amorphous InGaZnO4 of low density (5.24 g/cm³), O atom (neighbours Ga at 1.83 Å (which has 4 O), Ga at 1.83 Å (4 O), In at 2.28 Å (6 O)), defect-free, quenched sample 7, 1 eV broadening, energy scale calibrated to ZnO's measured peak / r2SCAN with half a core hole (remark: not checked against measurements; a learned potential made the glass) / O K-edge σ_abs at peak 1 of 3: 0.96 Mb / O K-edge XAS peak cross-section (peak 2 of 3): 0.91 Mb / O K-edge XANES intensity at the top of peak 3 of 3 (as a cross section): 0.59 Mb